First-principles data

ZB gallium arsenide, defect pair of a vacancy on the gallium sublattice and silicon at the gallium position, charge -1, spin 1/2, about C1 symmetry, nucleus: As with 4 Ga at 2.45 to 2.48 Å, 4.08 Å from the atom with the most spin by DD-PBE0 on HSE06 geometries (remark: the sign means little, as η is near 1) -> C_Q(⁷⁵As) 7.13 MHz